Calculated properties

Formula  Space group  Method  Volume [Å³ per atom]
Na3CaHg2  P6/mmm  PBEsol  26.9
Rb4MgZnO4  I222  HSE06  19.1
Ba(SeH)2  Pnma  r2SCAN+rVV10  25.5
NiBe5B2  I4/mcm  r2SCAN  8.2